DFT results

Within r²SCAN on r²SCAN+rVV10 geometries, a free-standing (111) slab of polar orthorhombic (Pca21) HfO2 with 5 cation layers (c as polar axis, F⁻ bound to the positive polar surface and F on O sites of the negative one, areal density 2 per 45 Å² each) (remark: not checked against measurements; includes the effect of the field from its faces' net charge) is found to have a slab excess energy over the bulk crystal and isolated HF and H2O at 0 K, divided by the combined area of both faces of 0.454 J/m2, an energy with respect to the bulk monoclinic (P21/c) phase and isolated HF and H2O molecules at 0 K of 189.1 meV per cation and an energy of reaction of HF with the clean slab to give surface charges and H2O, per charge pair (negative if downhill) of -2.936 eV.

a freestanding (001)-oriented nonpolar Pbcn Hf0.5Zr0.5O2 thin film with a thickness of 2 cation layers (indices in the a, b, c = 5.0, 5.7, 5.2 Å setting, Hf/Zr alternating plane by plane, adsorbate-free) was studied in LDA on r²SCAN+rVV10 geometries (remark: not checked against measurements; the film left that phase as it relaxed, and what it became depends on the search), where its surface excess energy per unit area relative to the parent crystal, averaged over both sides equals 1.481 J/m2, its ΔE vs. bulk monoclinic (P21/c) equals 1497.1 meV per cation and its abs. face-to-face vacuum-level offset equals 0.00 eV.

Within PBEsol on r²SCAN+rVV10 geometries, an isolated slab with 6 metal-atom layers built from bulk P42/nmc ZrO2 in the (001) orientation (each surface loses 1 O per 26 Å² cell and gains 2 F per O lost, hkl referred to a 3.6 × 3.6 × 5.2 Å cell) (remark: not checked against measurements; the film left that phase as it relaxed, and what it became depends on the search) is found to have a slab excess energy over the bulk crystal and isolated HF and H2O at 0 K, divided by the combined area of both faces of -0.140 J/m2, an energy with respect to the bulk monoclinic (P21/c) phase and isolated HF and H2O molecules at 0 K of 40.9 meV per cation, a reaction energy ΔEr of the pristine film with HF, releasing H2O, per O replaced by 2 F (negative if favourable) of -2.410 eV and an abs. face-to-face vacuum-level offset of 0.00 eV.